DFT results

TiRu2IrAl2 in Cmmm
functional: LDA (VWN)
density of states within about 0.2 eV of the Fermi level: 0.383 states/eV per atom